Ni₆Fe₅Cr (space group C2/m, #12) by DFT-r2SCAN => V_zz at the Cr nucleus -0.99 ×10²¹ V/m², η of the EFG at Cr 0.79, magnitude of e²qQ/h at the Cr site 3.60 MHz, highest Cr NQR frequency 1.98 MHz
TiZrO₄ (space group I4₁/a, #88) by DFT-r2SCAN => average net Bader charge per Zr atom 2.73 e, average net Bader charge per Ti atom 2.31 e, average net Bader charge per O atom -1.26 e
Sn₄AuRh₃Sr₂ (space group P4̄m2, #115) by DFT-r2SCAN => worst-axis resistivity scaling figure of merit ρ_0 × λ 36.2 ×10⁻¹⁶ Ω m²
InGa2Sn2 (space group P4/mbm) by DFT-r2SCAN => electron occupation of the 5s subshell per indium atom 1.5, occupied In 5s band center relative to the Fermi level -4.21 eV, electron occupation of the 5p subshell per indium atom 1.5, occupied In 5p band center relative to the Fermi level -3.56 eV, electron occupation of the 4s subshell per gallium atom 1.4, occupied Ga 4s band center relative to the Fermi level -5.39 eV